DFT results

formula  system  theory  remark  mass-weighted displacement ΔQ between charge states -2 and -3 [amu^½ Å]  maximum atomic displacement between charge states -2 and -3 [Å]
m-hafnium dioxide  lithium substitutional on hafnium, N↑ − N↓ equivalent to 1 μB at q = -2 and 0 μB at q = -3  DD-r2SCAN  one charge is never the lowest (negative U)  3.11  0.28